monoclinic Sc2CoGaGe (C2/m), uniaxial strain ∥ [100]: -4.5%, transverse dimensions constant
functional: HSE06
calculated band gap: 0.00 eV

tetragonal Cd2GeSiN4 (I-42m)
functional: PBEsol
volume: 12.3 Å³/atom

LiNbO3-type ZnSnO3, ε_biax = -0.75% in the (11-20) plane
functional: HSE06
electron effective mass: 0.24 m_e

Ga4TaNb3O16 (C2), -3.6% uniaxial strain along [001]
functional: PET-OMat-S+D3(BJ) (machine-learned potential)
energy relative to the unstrained cell: 11.58 meV/atom
uniaxial stress, positive in tension: -9.439 GPa

YbCo2Ga2 (I4/mmm), -3% biaxial strain in the (001) plane
functional: r2SCAN+rVV10
remark: doubtful: the average over energy may be far from the value at the Fermi level itself, and can even change the other way
density of states within about 0.2 eV of the Fermi level: 1.724 states/eV per atom

WSiSe (P4/nmm)
functional: PET-MAD-S 1.6 (machine-learned potential)
remark: doubtful: it includes the strain energy of another functional's geometry
formation energy: -0.15 eV/atom

ZrAs2O6F2 (P-3m1)
functional: HSE06+D3
remark: doubtful: it relaxed to a cell whose proportions differ from the given one's by over 8%
volume: 15.5 Å³/atom

orthorhombic AuNi4 (Immm)
functional: MACE-MPA-0 (machine-learned potential)
lowest optical phonon at the zone centre (negative if imaginary): 95.38 cm⁻¹